Simulation summary

amorphous indium gallium oxide with an atomic In:Ga ratio of 3:1, In atom (bonded to 5 O and 1 H; to 6 O without the defect; 2.36 Å from the defect) at an O vacancy holding one H (charge +1; as H on metal; the missing O was bonded to 3 In and 1 Ga; nearest metals In at 2.0 Å, In at 2.4 Å, Ga at 2.5 Å, In at 2.6 Å and In at 2.8 Å); r2SCAN (remark: not checked against measurements; a learned potential made the glass; includes a lasting rearrangement of the glass; without the cell's charged background, about 0.2 eV higher per unit of positive charge; with the core hole its sign may differ); initial-state contribution to the In 1s binding energy shift from the average over In atoms in the defect-free film: 0.23 eV; initial-state In 1s core-level binding energy shift relative to the same atom in the defect-free structure: 0.24 eV
amorphous indium zinc oxide with an atomic In:Zn ratio of 5:1, In atom (bonded to 5 O; 2.81 Å from the defect) at an O vacancy with one H 3.7 Å away (charge -1; as H on metal; the missing O was bonded to 3 In; the metals nearest to the vacant site are In at 1.9 Å, In at 2.0 Å, In at 2.4 Å, In at 2.7 Å and Zn at 4.0 Å); r2SCAN (remark: not checked against measurements; a learned potential made the glass; the structure isn't a minimum in HSE06; it may ionize in a larger cell; metals trap two of the electrons, and in HSE06 such forms are almost never as stable as charge +1; without the cell's charged background, about 0.2 eV higher per unit of positive charge; with the core hole its sign may differ); initial-state contribution to the In 1s binding energy shift from the average over In atoms in the defect-free film: -0.02 eV; initial-state In 1s core-level binding energy shift relative to the same atom in the defect-free structure: -0.04 eV